First-principles data

1. hydroxylated wurtzite ZnO(0001) with 5.6 bridging OH per nm², etch step *Zn + *OH + HF(g) + NH3(g) → *Zn-F + H2O(g) + NH3(g) (HF turning OH into H2O, with NH3 as the proton's relay), simulation cell of 1.08 nm²: HSE06-D3(BJ)//r2SCAN+rVV10 (remark: not checked against measurements; a better way to the gas may need less; a higher saddle may lie on the way; a lower path may exist; the polar slab has an unscreened field; the saddle covers only a later part of the step) overall barrier (largest rise from any state to a later one, desorption included) 1.93 eV
2. diamond (110) (H-terminated apart from the reacting site), reaction H(g) + SiH3* → SiH2* + H2(g) (abstraction by a radical) at a surface C atom, neighbouring C site occupied by H, cell area 1.07 nm²: rev-vdW-DF2//r2SCAN+rVV10 (remark: r2SCAN+rVV10 missed its lab check on barriers; no saddle was found) overall barrier (largest rise from any state to a later one, desorption included) 0.06 eV
3. α-cristobalite SiO2(101) with 4.9 single silanols per nm², etch step (*NH)Si(CH3)3 + HF(g) + H2O(g) → *NH2 + H2O(g) + SiF(CH3)3(g) (HF breaking the last Si-N back bond, with H2O as the proton's relay), 1.63 nm² cell: HSE06-D3(BJ)//r2SCAN+rVV10 (remark: r2SCAN+rVV10 missed its lab check on barriers; a better way to the gas may need less) overall barrier (largest rise from any state to a later one, desorption included) 1.21 eV
4. outward diffusion of C at the Si/Ti-terminated Ti5Si3(0001) surface, 2.1 C atoms/nm², from its most stable site 2.15 to 4.3 Å deep to that up to 2.15 Å deep: r2SCAN+rVV10 on rescaled rev-vdW-DF2 geometries (remark: not checked against measurements; the slab may have a lower magnetic state) overall barrier (without zero-point energy) 3.58 eV
5. H-covered Ge(110), reaction CH3(g) + H* → CH4(g) (abstraction by a radical) at a surface Ge atom, 1.36 nm² cell: RPBE//r2SCAN+rVV10 (remark: r2SCAN+rVV10 missed its lab check on barriers; no saddle was found) overall barrier (largest rise from any state to a later one, desorption included) 0.04 eV
6. inward diffusion of Cl at the Ni-terminated δ-Ni₂Si(100) surface, axes b < a < c, 1.9 Cl atoms/nm², from its most stable site on the surface to that 2.15 to 4.3 Å deep: r2SCAN+rVV10 on rescaled rev-vdW-DF2 geometries (remark: not checked against measurements; a whole plane shifted sideways, so it may depend on the slab's size; the saddle leads to a state with a displaced host atom) overall barrier (without zero-point energy) 8.22 eV
7. outward diffusion of H at the ferromagnetic Ni(111) surface, the most weakly bound atom of an adsorbed layer of 10.5 H atoms/nm² (5 per cell), with the others left on the surface, from its most stable site 2.15 to 4.3 Å deep to that up to 2.15 Å deep: RPBE on rescaled rev-vdW-DF2 geometries (remark: not checked against measurements) overall barrier (without zero-point energy) 0.42 eV